With PBEsol on HSE06 geometries, we obtain for Zn on Si's site next to interstitial Co in diamond cubic Si in Fd-3m (charge -1, spin 1, about C3v symmetry, nucleus: Co with 1 Zn at 2.40 Å and 9 Si at 2.48 to 2.78 Å, part of the defect and with the most spin) a site spin magnetisation (Voronoi-cell integration) of 1.238 electrons.
Calculations on the C-O pair (C_Si–O_C) in zinc-blende silicon carbide (3C polytype, charge +1, spin 1/2, about C3v symmetry, nucleus: C with 1 C at 1.56 Å and 3 Si at 1.92 to 1.94 Å, 1.56 Å from the atom with the most spin, mean of 3 alike) with r2SCAN on HSE06 geometries yield a site spin magnetisation (Voronoi-cell integration) of 0.007 electrons.
Calculations on the In-Sn pair (In_Hf–Sn_Hf) in m-hafnium oxide (charge 0, spin 1/2, about C1 symmetry, nucleus: Sn with 7 O at 2.03 to 2.44 Å, part of the defect, 5.22 Å from the atom with the most spin) with HSE (remark: a lower, rearranged state exists) yield a site spin magnetisation (Voronoi-cell integration) of 0.000 electrons.
Calculations on the Ga-Ga pair (Ga_As–Ga_As) in zinc-blende gallium arsenide in F-43m, #216 (charge 0, spin 1, about Cs symmetry, nucleus: Ga with 3 As at 2.44 to 2.45 Å and 1 Ga at 2.57 Å, 2.57 Å from the atom with the most spin, mean of 2 alike) with r2SCAN on HSE06 geometries (remark: the ground state is unsure) yield a site spin magnetisation (Voronoi-cell integration) of 0.205 electrons.
Calculations on the Hf-vacancy pair (Hf_La–V_La) in A-lanthanum oxide (charge -1, spin 1/2, about C1 symmetry, nucleus: La with 7 O at 2.32 to 2.89 Å, 2.65 Å from the atom with the most spin) with DD-PBE0 on HSE06 geometries (remark: this charge is never the stable one; not fully relaxed) yield a site spin magnetisation (Voronoi-cell integration) of -0.003 electrons.
Calculations on an Au-for-Al substitution in wurtzite aluminum nitride (charge -1, spin 1/2, about C3v symmetry, nucleus: Au with 4 N at 2.15 to 2.20 Å, part of the defect and with the most spin) with PBEsol on HSE06 geometries yield a site spin magnetisation (Voronoi-cell integration) of 0.354 electrons.